Mg9Si5 [P63/m, No. 176], lead-for-silicon substitution (site 3 of 3), substituted fraction x = 1/10 by PBEsol → substitution energy 0.29 eV
CaMg2Pd9 [P4/mmm], Au substituting for Pd (site 3 of 4), 1 in 18 by r²SCAN → substitution energy -0.24 eV
Ag5PO4Se [P4/nmm, No. 129], silicon-for-phosphorus substitution, substituted fraction x = 1/4 by PET-OMAD-S (machine-learned potential) → substitution energy -0.18 eV
NaScIn2Cl6 [R3, No. 146], bromine-for-chlorine substitution (next to 1 Na and 1 Sc), substituted fraction x = 1/18 by MACE-MPA-0 (machine-learned potential) → substitution energy 0.42 eV
La3Pd2Si2N3 [I4/mmm, No. 139], gallium-for-silicon substitution, substituted fraction x = 1/10 by HSE06 → substitution energy 0.79 eV
M-YTaO4 [C2/c], V substituting for Ta, 1 in 4 by MS-B86bl → substitution energy 1.75 eV
YCu3Ga2 [P63/mmc, No. 194], germanium-for-gallium substitution, substituted fraction x = 1/12 by SG4 (remark: doubtful: it includes the strain energy of another functional's geometry) → substitution energy -0.28 eV
MgMnHfSe4 [Imma, No. 74], indium-for-manganese substitution, substituted fraction x = 1/4 by HSE06 (remark: doubtful: it includes the strain energy of another functional's geometry) → substitution energy 1.41 eV
LaRh6Se8 [R-3, No. 148], boron-for-selenium substitution (3-fold site), substituted fraction x = 1/16 by MACE-MPA-0 (machine-learned potential) → substitution energy 1.48 eV
V2MoFe [P4/mmm, No. 123], nickel-for-iron substitution, substituted fraction x = 1/8 by r²SCAN (remark: doubtful: the cells may be in different spin or electronic states, so their differences needn't come from the stated change) → substitution energy -2.03 eV
InAl2 [P-3m1, No. 164], gallium-for-aluminum substitution, substituted fraction x = 1/18 by PET-OMAD-S (machine-learned potential) → substitution energy -0.08 eV
ZrNi2Si3 [C2/m, No. 12], zinc-for-silicon substitution (5-fold site), substituted fraction x = 1/24 by HSE06 (remark: doubtful) → substitution energy 2.35 eV
BeAs2 [C2/c, No. 15], antimony-for-arsenic substitution (site 2 of 5), substituted fraction x = 1/16 by LDA (remark: doubtful: it includes the strain energy of another functional's geometry) → substitution energy 0.46 eV
Al2C [P-3m1], Sn substituting for Al, 1 in 18 by HSE06 (remark: doubtful: it includes the strain energy of another functional's geometry) → substitution energy 1.67 eV
La3RhAg2In3 [P31m, No. 157], tin-for-indium substitution, substituted fraction x = 1/9 by PBEsol → substitution energy -0.51 eV
ordered Mg0.25Cd0.75Te [Amm2, No. 38], sulfur-for-tellurium substitution (next to 2 Cd and 2 Mg), substituted fraction x = 1/16 by MACE-MPA-0 (machine-learned potential) → substitution energy -0.46 eV
K2H6CoP2O8 [C2/m, No. 12], sulfur-for-oxygen substitution (2-fold site), substituted fraction x = 1/16 by PBEsol → substitution energy 2.73 eV
MgAg2Zn [Fm-3m], Cd substituting for Mg, 1 in 8 by r²SCAN+rVV10+SOC → substitution energy 0.46 eV
TiNi2Si3 [I4/mmm, No. 139], zinc-for-nickel substitution (5-fold site), substituted fraction x = 1/16 by MACE-MPA-0 (machine-learned potential) → substitution energy 2.59 eV
SrMg2AuGa [I4mm], Ag substituting for Mg, 1 in 10 by PBEsol → substitution energy 0.19 eV
cubic Laves phase TaCr2, cadmium-for-tantalum substitution, substituted fraction x = 1/8 by PBEsol → substitution energy 1.70 eV
Hf2TiMoN2 [Amm2], O substituting for N (next to 4 Hf, 1 Mo and 1 Ti), 1 in 8 by optB88-vdW (remark: doubtful: it includes the strain energy of another functional's geometry) → substitution energy -0.92 eV
Mg2Ir5GaB2 [P4/mbm, No. 127], indium-for-gallium substitution, substituted fraction x = 1/4 by mBEEF (remark: doubtful: it includes the strain energy of another functional's geometry) → substitution energy 1.66 eV
TiNi5Si [P4/mmm, No. 123], iron-for-nickel substitution (12-fold site), substituted fraction x = 1/20 by LDA (remark: doubtful: it includes the strain energy of another functional's geometry) → substitution energy 0.57 eV